Simulation summary

At the TM level, a (1 1 0)-oriented surface of tetragonal Nb2FePd [P4/mmm, No. 123] (7.9 Å film) (remark: doubtful: it includes the strain energy of another functional's geometry) shows a specific surface energy of 2.6 J/m2.
According to r2SCAN+D3(BJ), monoclinic PtPdSe4 [C2/m, No. 12] has a unit cell dimension a of 11.91 Å, a unit-cell edge length b of 3.744 Å, a cell length c of 6.481 Å, a density ρ of 8.458 g/cm³, a mean nearest-neighbour distance of 2.512 Å and a lattice parameter β (conventional cell) of 123.0 degrees.
According to PBEsol, rhombohedral Ge2SnN4 [R3m, No. 160] has a single-crystal elastic constant C44 of 114.3 GPa, a maximum zone-centre vibrational frequency of the computational cell of 840.2 cm^-1, a Poisson's ratio (Voigt–Reuss–Hill average) of 0.246, a theoretical Vickers hardness (H_v, empirical model) of 18.92 GPa, a speed of sound (longitudinal, polycrystalline) of 7.370 km/s and an isotropic aggregate V_S of 4.274 km/s.
At the WC level, the (11-20) surface of Sn2AsTe [R-3m] (8.4 Å film) shows a vacuum work function of 4.7 eV.
At the HSE06 level, orthorhombic La2Ni3PtSi2Ge2 [I2_12_12_1, No. 24] shows a volume per atom of 17 Å³ per atom.
According to PET-OMAD-S (machine-learned potential), a neutral Ge vacancy (site 4 of 4) in Sn3Ge4Si5 [P1] (24-atom cell, from the pure elements) has a defect formation enthalpy ΔH_f of 1.6 eV.
According to PBEsol, a neutral P vacancy in trigonal La3P2S [P-3m1, No. 164] (54-atom cell, from the pure elements) has a defect formation enthalpy ΔH_f of 3.6 eV.
At the TM level, Zn on the Cu site in cubic TiCoCuAl [F-43m, No. 216] (1 in 8) (remark: doubtful: it includes the strain energy of another functional's geometry) shows an energy of substitution of 0.1 eV.
According to HSE06+D3, a free-standing 2D crystal of monoclinic ScSbSe2Te [Cm, No. 8] (1 layer) (remark: doubtful) has an electron affinity (EA) of 3.6 eV.
According to PBEsol, Si substituting for Ga in Mg3Ni2Ga [Fd-3m] (1 in 4) has a DOS near E_F (about ±0.4 eV) of 0.443 states/eV per atom.
At the LDA level, cubic TaVRuAl [F-43m, No. 216] shows a magnetic moment of 0.6 μB/atom.
At the EAM (force field) level, tetragonal Ta3Mo5 [I4/mmm, No. 139] shows a volume per atom of 16 Å³ per atom.
At the PBEsol level, a (100)-oriented film of Ti6RuFe (about 11 Å thick ({110} on the underlying tetragonal axes), with Mn for the outermost Fe) shows a vacuum work function of 4.3 eV.
At the r2SCAN level, hexagonal Y3Rh2PdIn3 [P-62m, No. 189] shows a DOS near E_F (about ±0.2 eV) of 0.637 states/eV per atom.
According to PET-MAD-S 1.6 (machine-learned potential), a (10-10)-oriented surface of trigonal Sr2RhGa6 [P-3m1, No. 164] (10.4 Å film) has a specific surface energy of 0.6 J/m2.
At the mBEEF level, a neutral O vacancy (next to 2 Nb and 1 V) in orthorhombic VNbO4 [Pmma, No. 51] (24-atom cell, from the pure elements) (remark: doubtful: it includes the strain energy of another functional's geometry) shows a defect formation enthalpy ΔH_f of 5.8 eV.
According to LDA, a (0 0 1)-oriented surface of monoclinic Al2Ge2O7 [C2/c, No. 15] (9.1 Å film) has an electron affinity (EA) of 4.8 eV.
At the HISS level, a (1 0 0)-oriented surface of tetragonal NaHgPS4 [I-4, No. 82] (12.7 Å film) (remark: doubtful: the cells may differ in a second way, such as a distortion that only some of them made, so their differences needn't come from the stated change) shows a VBM depth below vacuum of 6.7 eV.
According to LDA, a (1 0 0)-oriented surface of tetragonal Ag2CuSnTe4 [I-42m, No. 121] (9.2 Å film) (remark: doubtful: it includes the strain energy of another functional's geometry) has a specific surface energy of 0.6 J/m2.
At the SevenNet-0 (machine-learned potential) level, trigonal Co2NiGa3 [P-3m1, No. 164] shows a bulk modulus K of 174 GPa.
At the PBEsol level, CaLaPd5P2 [P4/mmm] shows a DOS near E_F (about ±0.4 eV) of 0.256 states/eV per atom.
According to r2SCAN+D3(BJ), Al on the Sn site in rhombohedral ordered Sn0.5Si0.5C [R3m, No. 160] (1 in 7) (remark: doubtful: it includes the strain energy of another functional's geometry) has an energy of substitution of -1.9 eV.
According to HSE06, neutral Al on the Ni site in orthorhombic Co2NiAgAl4 [Cmmm, No. 65] (32-atom cell) has a DOS near E_F (about ±0.4 eV) of 0.309 states/eV per atom.
At the optB88-vdW level, monoclinic Zr4S5SeTe2 [Pm, No. 6] shows a DOS near E_F (about ±0.4 eV) of 0.179 states/eV per atom.